Computed values

With r2SCAN+D3(BJ)-ATM, we obtain for a S atom occupying a Cl lattice site (S<sub>Cl</sub>) in CuH<sub>3</sub>NCl (#199) (on 1 of 8 sublattice sites) a total magnetization of the cell of 1 Bohr magnetons and a maximum spin magnetic moment on a single atom of 0.198 Bohr magnetons.
With r²SCAN, we obtain for a neutral missing Hg atom (site 1 of 3) in monoclinic CdHg<sub>3</sub>Te<sub>5</sub>Zn (Cm) (30-atom supercell) an average outward displacement of the defect's nearest neighbors of -0.247 Å and a maximum displacement of a host atom from its unrelaxed position of 0.322 Å.